{"compound": "InGaZnO4 in a low-density amorphous state at 5.24 g/cm³", "system": "O atom (of a hydroxyl; neighbours Zn at 2.15 Å (which has 5 O), In at 2.21 Å (6 O), In at 2.31 Å (5 O); H at 0.967 Å; 0.97 Å from the defect) at interstitial H (charge -1; as a hydroxyl; nearest metals Zn at 2.6 Å, In at 2.7 Å, In at 2.7 Å, Ga at 3.0 Å and Ga at 3.3 Å)", "method": "LAK ΔSCF on r2SCAN geometries", "remark": "a learned potential made the glass; metals trap two of the electrons, and in HSE06 such forms are almost never as stable as charge +1; includes a lasting rearrangement of the glass; without the cell's charged background, about 0.2 eV higher per unit of positive charge", "O 1s core-level shift (CLS) from the mean O binding energy in the pristine film [eV]": 1.57}
{"compound": "reaction Mo(N(CH3)2)* → Mo* + N(CH3)2* on Mo/N-terminated β-Mo2N(001)", "method": "rev-vdW-DF2", "molybdenum-nitrogen distance in the activated complex (bond being broken) [angstrom]": 2.93, "absolute value of the transition-state imaginary frequency, frozen slab [cm⁻¹]": 72, "Q_ads^TS (Bader, net) [e]": -0.43, "ZPVE correction to the forward barrier height [eV]": -0.08}
{"compound": "electron-attachment-induced fragmentation of vapor-phase C6F14 into CF3CFCF2CF2CF2CF3⁻ and neutral F", "system": "parent molecule: perfluorohexane", "method": "ωB97M-V//ωB97X-D3(BJ)", "remark": "not checked against measurements", "minimum energy thermochemically required for the reaction at 0 K [eV]": 2.09}
{"compound": "H segregated at the Σ9 (221)[1-10] symmetric tilt grain boundary in fcc Ir", "system": "one solute atom per 0.89 nm²", "method": "r2SCAN", "remark": "only its sign was checked against measurements", "Rice-Wang strengthening energy per solute atom (positive = strengthening, negative = embrittling), solute in its most stable site on either fracture surface [eV]": -0.82, "Δ(2γ_int), solute at its most stable site on either fracture surface [J m⁻²]": -0.15}
{"compound": "aqueous [Co(C3H4N2)2(H2O)4]²⁺", "system": "octahedral, quartet, ligand bound by 2 ring N, protonated at ring N ×2; ligand, in any protonation state: imidazole", "method": "ωB97M-V/SMD//B3LYP-D4 with no outer waters", "HOMO energy [eV]": -9.269, "LUMO eigenvalue (state may have diffuse character) [eV]": 0.493, "continuum solvation free energy ΔG_solv [kJ/mol]": -753.0, "dipole moment about the center of mass [D]": 8.17}
{"compound": "gas-phase reaction Mg(OtBu)2 → Mg(OtBu) + OtBu", "method": "ωB97M(2)//PBE0-D3(BJ)", "remark": "not checked against measurements", "bond strength as the dissociation enthalpy at T = 298 K [kJ/mol]": 387.3}
{"compound": "the reaction AlH2(acac)* → AlH2* + acac* on Al/Sc-terminated Al3Sc(111)", "system": "acac: acetylacetonate", "method": "harmonic transition-state theory on RPBE//rev-vdW-DF2", "300 °C reverse rate constant per site at unit coverages, log10(k/s⁻¹)": 5.2, "base-10 logarithm of the reactive sticking coefficient at 300 °C": -9.7}
{"compound": "non-crystalline In–Ga–Zn oxide with [In]:[Ga]:[Zn] = 4:1:1", "system": "O atom (bonded to 3 In and 1 Zn; 2.96 Å from the defect) at interstitial H (charge -1; as H on metal; nearest metals Zn at 1.8 Å, In at 1.8 Å, In at 2.8 Å, Ga at 2.9 Å and In at 3.0 Å)", "method": "LAK on r2SCAN geometries", "remark": "such values missed their lab check; a learned potential made the glass; usually not the lowest form at this charge", "¹⁷O quadrupole coupling constant (C_Q) [MHz]": -2.46}
{"compound": "gas-phase dissociative ionization e⁻ + NtBu → tBu⁺ + N + 2 e⁻", "system": "parent molecule: tert-butylnitrene", "method": "PBE0-D3(BJ)//ωB97X-D3(BJ)", "remark": "not checked against measurements", "minimum energy thermochemically required for the reaction at 0 K [eV]": 9.85}
{"compound": "fcc Rh symmetric tilt Σ5 (210)/[001] GB with Ag solute", "system": "substituting for Rh 2.8 Å from the boundary plane, one solute atom per 0.81 nm²", "method": "r2SCAN", "remark": "this method missed its lab check", "impurity segregation energy with respect to the substitutional position in bulk Rh (negative = attractive) [eV]": -0.09}
{"compound": "the gas-phase ion-pair formation e⁻ + GeH2FCl → GeH2Cl⁺ + F⁻ + e⁻", "method": "r2SCAN-D4//ωB97X-D3(BJ)", "remark": "not checked against measurements", "minimum energy thermochemically required for the reaction at 0 K [eV]": 10.12}
{"compound": "elementary step *Al(CH3CH(CH2)CH3)3Br → *Al(CH3CH(CH2)CH3)3 + *Br over the Al-terminated Al3Ti (110) facet", "method": "optB88-vdW//rev-vdW-DF2", "remark": "the same calculation in rev-vdW-DF2 missed its lab check", "activation energy (Ea) relative to the adsorbed reactant state [eV]": 0.46}